{"compound": "BaN2", "space_group": "C2/c", "system": "(010) surface, 8.7 Å film", "method": "PET-MAD-S 1.6 (machine-learned potential)", "E_surf [J m-2]": 0.65}
{"compound": "Mn₂PAs", "space_group": "Pmc2₁", "system": "(010) face, 5.9 Å film", "method": "GGA-PBEsol", "E_surf [J m-2]": 2.29}
{"compound": "Pt2Si", "space_group": "I4/mmm", "system": "(100) surface, 9.8 Å film", "method": "WC", "remark": "doubtful: it includes the strain energy of another functional's geometry", "E_surf [J m-2]": 1.78}
{"compound": "Pt₂GeSi", "space_group": "Pmma", "system": "(100) face, 7.3 Å film", "method": "r2SCAN meta-GGA", "remark": "doubtful: it includes the strain energy of another functional's geometry", "E_surf [J m-2]": 0.68}
{"compound": "NbTaC", "space_group": "P3m1", "system": "(11-20) face, 7.8 Å film", "method": "r2SCAN meta-GGA", "remark": "doubtful: it includes the strain energy of another functional's geometry", "E_surf [J m-2]": 3.40}
{"compound": "AlBN₂", "space_group": "P3m1", "system": "(11-20) face, 4.3 Å film", "method": "r2SCAN+rVV10", "remark": "doubtful: it includes the strain energy of another functional's geometry", "E_surf [J m-2]": 1.84}
{"compound": "HfZrN₂", "space_group": "P4/mmm", "system": "(110) face, 9.1 Å film", "method": "PET-MAD-S 1.6 (machine-learned potential)", "E_surf [J m-2]": 1.39}
{"compound": "Ni₂GeSi", "space_group": "Pmn2₁", "system": "(100) face, 5.1 Å film", "method": "GGA-PBE", "E_surf [J m-2]": 1.53}
{"compound": "CoCu", "space_group": "P-6m2", "system": "(11-20) face, 3.7 Å film", "method": "GGA-PBE", "remark": "doubtful: it includes the strain energy of another functional's geometry", "E_surf [J m-2]": 2.54}
{"compound": "Cu3Pt", "space_group": "Pm-3m", "system": "(111) surface, 6.5 Å film", "method": "DFT-LDA", "remark": "doubtful: it includes the strain energy of another functional's geometry", "E_surf [J m-2]": 2.16}
{"compound": "NiSbSe", "space_group": "P213", "system": "(001) surface, 12.1 Å film", "method": "r2SCAN meta-GGA", "remark": "doubtful: it includes the strain energy of another functional's geometry", "E_surf [J m-2]": 0.48}
{"compound": "AuNiPdSn", "space_group": "P3m1", "system": "(11-20) surface, 4.0 Å film", "method": "GGA-PBEsol", "E_surf [J m-2]": 1.12}
{"compound": "zinc-blende ZnO", "system": "(110) face, 6.5 Å film", "method": "Tersoff (force field)", "E_surf [J m-2]": 0.65}
{"compound": "zinc-blende hafnium carbide", "system": "(110) face, 7.1 Å film", "method": "GGA-PBEsol", "E_surf [J m-2]": 2.15, "measured": "HfC (phase not stated): mean surface energy = 2.13 J/m² (1723 K, multiphase equilibrium)"}
{"compound": "beta-copper(I) chloride", "system": "(11-20) face, 7.5 Å film", "method": "PET-OMAD-S (machine-learned potential)", "E_surf [J m-2]": 0.04}
{"compound": "θ-alumina", "system": "(100) face, 22.7 Å film", "method": "DFT-LDA", "E_surf [J m-2]": 0.90, "measured": "Al2O3 (phase not stated): mean surface energy = 0.905 J/m² (face)"}
{"compound": "gamma′-Cu₃Al", "system": "(100) face, 8.5 Å film", "method": "DFT-LDA", "remark": "doubtful: it includes the strain energy of another functional's geometry", "E_surf [J m-2]": 1.74}
{"compound": "WMo2", "space_group": "Fmmm", "system": "(001) surface, 20.2 Å film", "method": "rev-vdW-DF2", "E_surf [J m-2]": 3.13}
{"compound": "SnMgO₂", "space_group": "P4/nmm", "system": "(100) face, 9.3 Å film", "method": "GGA-PBE", "E_surf [J m-2]": 0.62}
{"compound": "SnGeO4", "space_group": "P-421m", "system": "(001) surface, 18.3 Å film", "method": "RPBE+D3", "remark": "doubtful: it includes the strain energy of another functional's geometry", "E_surf [J m-2]": 2.14}
{"compound": "IrPtGeSi", "space_group": "Pmn2₁", "system": "(100) face, 10.8 Å film", "method": "DFT-LDA", "remark": "doubtful: it includes the strain energy of another functional's geometry", "E_surf [J m-2]": 2.17}
{"compound": "TiTaCN", "space_group": "R3m", "system": "(11-20) face, 9.2 Å film", "method": "GGA-PBEsol", "E_surf [J m-2]": 3.21}
{"compound": "rock-salt silicon carbide", "system": "(001) face, 8.1 Å film", "method": "non-SCC DFTB (tight binding)", "E_surf [J m-2]": 0.88, "measured": "SiC (phase not stated): mean surface energy = 2.8 J/m² (ceramic)"}
{"compound": "Co₂GeSi", "space_group": "P2₁", "system": "(001) face, 13.6 Å film", "method": "GGA-PBE", "E_surf [J m-2]": 1.81}